Q: What does HSE06 hybrid DFT give for beryllium tungstate in I-4, #82?
A: The calculated energy gap is 6.48 eV.